First-principles data

compound & symmetry & case & functional & result \\
\hline
AlAgSiO$_4$ & R3c, no. 161 & - & hybrid DFT (HSE06) & calculated energy band gap 4.23 eV \\
NpGdBa$_2$O$_6$ & Fm$\bar{3}$m, no. 225 & 155Gd Mössbauer resonance & DFT (r2SCAN) & Gd Mössbauer isomer shift with respect to a source in SmPd$_3$ 0.42 mm/s; e²qQ for Gd 0.93 mm/s; V$_{zz}$(Gd) 2.11 ×10²¹ V/m²; electric field gradient asymmetry η at the gadolinium nucleus 0.00 \\
CaGeIrO5 & C2/c & - & DFT (r2SCAN) & hole effective mass along [001] 0.56 mₑ; hole effective mass along b 17 mₑ; hole effective mass perpendicular to the bc plane 27 mₑ \\
NaSrCrO4 & P21/m & - & r2SCAN+U & saturation magnetisation μ_0M_s 0.11 T \\